monoclinic HfO2 (space group P21/c), Y on Hf's site next to interstitial H, net spin 1 μB at charge +1 and 0 μB at charge 0 by DD-r2SCAN (remark: such values missed their lab check) -> effective phonon energy (charge +1, along the +1/0 configuration coordinate) 26 meV, relaxation energy (charge 0, from the geometry of charge +1) 1.40 eV, Huang Rhys factor (charge 0, from the geometry of charge +1) 43, effective phonon energy (charge 0, along the +1/0 configuration coordinate) 28 meV, emission width at 0 K (electron capture at charge +1) 0.55 eV